Calculated properties

When a freestanding ZrO2 membrane with (001) faces and 6 cation layers, derived from the monoclinic P21/c polymorph (double-sided HCl adsorption, 2 per side per 27 Å² cell) is calculated with r²SCAN+rVV10 (remark: not checked against measurements), the surface excess stress parallel to the cell edge of length 5.13 Å (positive values indicate tension) is -3.80 N/m, the surface stress σs perpendicular to the 5.13 Å cell vector (negative if compressive) is -1.40 N/m and the surface shear stress magnitude along the 5.13 Å cell vector is 1.13 N/m.